Simulation summary

At the r²SCAN+rVV10 level, Ba2 Ge1 Sb2 (space group C2/m) shows a Ba 5d contribution to N(EF) in states per eV per Ba atom of 0.010, a Ge 4s contribution to N(EF) in states per eV per Ge atom of 0.005, a Ge 4p contribution to N(EF) in states per eV per Ge atom of 0.009, a Sb 5s contribution to N(EF) in states per eV per Sb atom of 0.001 and a Sb 5p contribution to N(EF) in states per eV per Sb atom of 0.029.